First-principles data

the Si$_{2}$H$_{6}$ adsorption complex on clean W(110) (molecularly adsorbed at 0.88 per nm²) was studied in r²SCAN+rVV10 (remark: partly dissociated, with a bond stretched by over 18%; at best metastable, as a reacted form is lower in r2SCAN+rVV10), where its shortest bond from adsorbate Si to surface W equals 2.47 Å, its shortest bond from adsorbate H to surface W equals 1.81 Å, its largest change in Si-Si bond length on adsorption equals 0.565 Å and its largest change in Si-H bond length on adsorption equals 0.284 Å.